DFT results

Task: estimate the RPBE//rev-vdW-DF2 result for the cyclo[C(CH2CH3)(SiCl2)CHCHCHCH](ad) → C2H5C5H4(ad) + SiCl2(ad) reaction on the Ni termination of δ-Ni2Si(100) (unit cell with b < a < c) (remark: not checked against measurements).
Answer: reaction energy E_rxn, non-interacting separate adsorbates -0.15 eV

Task: estimate the optB88-vdW//rev-vdW-DF2 result for the reaction Mo(N(CH3)2)4(NH)* → Mo(N(CH3)2)4* + NH* on Mo/N-terminated β-Mo2N(001) (remark: this method puts whole depositions too far uphill).
Answer: reaction energy E_rxn, non-interacting separate adsorbates 0.32 eV

Task: estimate the HSE06-D3(BJ)//r2SCAN+rVV10 with a ωB97M-V cluster correction result for the etch step (*Ge)GeF3 + HF(g) + H2O(g) → *GeH + GeF4(g) + H2O(g) (HF breaking the last Ge-Ge back bond, with H2O as the proton's relay; once the site has reacted with 2 HF) on germanium (100) surface in the 2×1 reconstruction with one hydrogen atom at each end of every dimer (1.28 nm² cell) (remark: not checked against measurements; may include the relief of strain in an etched pit).
Answer: overall reaction energy (isolated reactants to isolated products) 0.44 eV, reaction energy from separated reactants to adsorbed products 0.27 eV and combined desorption energy of the two volatile products 0.18 eV

Task: estimate the optB88-vdW//r2SCAN+rVV10 result for the reaction Ru(tmm)(CO)3 → Ru(tmm)(CO)2* + CO* (Ru(tmm)(CO)3 = tricarbonyl(trimethylenemethane)ruthenium) at a full inhibitor layer of aniline (bound by aniline → C6H6N* + ½ H2; 2.6 per nm²), less one molecule per cell, on clean Mo(110) (1.54 nm² cell) (remark: not checked against measurements).
Answer: ΔE_rxn (separated reactants → adsorbed products) -3.36 eV

Task: estimate the r2SCAN+rVV10 result for the reaction Al-O + CH3OH → Al-OCH3 + H-O of one molecule with one Al-O bond in glassy Al2O3 (lowest found in a search over such bonds) (remark: this method missed its lab check on reaction energies; a learned potential made the glass; the search is unsure in glasses with a metal; the attacked bond doesn't fully break).
Answer: ΔEr with respect to the isolated gas molecule and the empty glass host (exothermic if < 0) -0.11 eV

Task: estimate the HSE06-D3(BJ)//r2SCAN+rVV10 result for the reaction O-H* + HfCp(NMe2)3 → O-Hf(C5H5)(NMe2)2* + HNMe2 (HfCp(NMe2)3 = (cyclopentadienyl)tris(dimethylamido)hafnium) at a full inhibitor layer of butylphosphonic acid (bound by BuPO3H2 + OH* → PC4H10O3* + H2O; 3.3 per nm²), less one molecule per cell, on amorphous HfO2 with 6.7 OH per nm² (1.19 nm² cell) (remark: not checked against measurements; one patch of a glass that a learned potential made).
Answer: ΔE_rxn (separated reactants → adsorbed products) -1.29 eV and overall reaction energy, separated reactants to separated products -1.32 eV

Task: estimate the RPBE//rev-vdW-DF2 result for the reaction CH3NH2* → CH2NH2* + H* on Si-terminated ZrSi2(021) (axes c < a < b) (remark: not checked against measurements).
Answer: reaction energy E_rxn, non-interacting separate adsorbates -0.46 eV

Task: estimate the ωB97M-V//r2SCAN+rVV10 result for the reaction O-H* + HfCl4 → O-HfCl3* + HCl at a full inhibitor layer of bis(dimethylamino)dimethylsilane (bound by SiMe2(NMe2)2 + H* → SiC4H12N* + C2H7N; 2.0 per nm²), less one molecule per cell, on (0001) surface of β-Si3N4 with 6.0 OH and 6.0 NH groups per square nanometre (1.50 nm² cell) (remark: not checked against measurements; the slab has a lower form).
Answer: overall reaction energy, separated reactants to separated products -0.32 eV